{"compound": "LiAlO₂", "space_group": "I4₁/amd, #141", "method": "B3PW91", "calculated direct band gap [eV]": 8.658}
{"compound": "CdGa₄P₄Se", "space_group": "R3m, #160", "system": "+5.4% shear deformation between [11̄00] and [112̄0]", "method": "HISS+SOC", "calculated direct band gap [eV]": 2.277}
{"compound": "stannite Cu₂ZnSiTe₄", "space_group": "I4̄2m, #121", "method": "HSE06", "calculated direct band gap [eV]": 1.174, "experiment": "band gap = 1.47 eV (stannite, 300 K, direct)"}
{"compound": "Na₃Sr₃AsSb₂", "space_group": "P6̄2m, #189", "method": "rVV10", "calculated direct band gap [eV]": 0.870}